Calculated properties

RPBE predicts that an isolated Sn atom adsorbed at the B-type ledge of Ti(0001) (triangular microfacet geometry) (remark: the same calculation in r2SCAN+rVV10 missed its lab check on metal adatoms; the adatom is metastable, as it's lower once it enters or rearranges the surface) has an adsorption energy at the step's foot, from the free atom (negative if bound) of -4.265 eV.
RPBE gives an isolated Mg adatom at the A-type step (square microfacet) of Ag(111) (remark: the same calculation in r2SCAN+rVV10 missed its lab check on metal adatoms) an adsorption energy at the step's foot, from the free atom (negative if bound) of -1.469 eV.
GGA-PBEsol gives an isolated Rh adatom at the A-type step (square microfacet) of Zn(0001) (remark: the same calculation in r2SCAN+rVV10 missed its lab check on metal adatoms; a lower site may have been missed; the adatom is metastable, as it's lower once it enters or rearranges the surface; the adatom is partly embedded, or the surface buckles under it) an adsorption energy at the step's foot, from the free atom (negative if bound) of -5.864 eV.
r2SCAN+rVV10 predicts that an isolated Ir atom adsorbed at the B-type ledge of Hf(0001) (triangular microfacet geometry) (remark: this method missed its lab check on metal adatoms; the adatom is metastable, as it's lower once it enters or rearranges the surface; the slab's magnetism may be an artefact) has an adsorption energy at the step's foot, from the free atom (negative if bound) of -9.247 eV.
GGA-PBEsol gives an isolated Pt atom adsorbed at the B-type ledge of Os(0001) (triangular microfacet geometry) (remark: the same calculation in r2SCAN+rVV10 missed its lab check on metal adatoms) an adsorption energy at the step's foot, from the free atom (negative if bound) of -6.806 eV.
r2SCAN+rVV10 gives a single Sb adatom at a close-packed step of Nb(110) (remark: not checked against measurements; the slab's magnetism may be an artefact) an adsorption energy at the step's foot, from the free atom (negative if bound) of -5.495 eV.
GGA-PBEsol gives an isolated Rh atom adsorbed at the B-type ledge of Ir(111) (triangular microfacet geometry) (remark: the same calculation in r2SCAN+rVV10 missed its lab check on metal adatoms) an adsorption energy at the step's foot, from the free atom (negative if bound) of -6.388 eV.
GGA-PBEsol gives an isolated In adatom at the A-type step (square microfacet) of Rh(111) (remark: the same calculation in r2SCAN+rVV10 missed its lab check on metal adatoms) an adsorption energy at the step's foot, from the free atom (negative if bound) of -4.716 eV.
GGA-PBEsol gives a single Co adatom at an A step (with a square microfacet) of Mg(0001) (remark: the same calculation in r2SCAN+rVV10 missed its lab check on metal adatoms; the adatom is metastable, as it's lower once it enters or rearranges the surface) an adsorption energy at the step's foot, from the free atom (negative if bound) of -3.968 eV.